DFT results

Crystal & Symmetry & Case & Theory & Remark & E$_{vac}$ − E$_{F}$ [eV] \\
\hline
La$_{2}$SbO$_{2}$ & I4/mmm, tetragonal & (101) slab, d$_{slab}$ = 11.5 Å & HSE12s+SOC & doubtful & 1.95 \\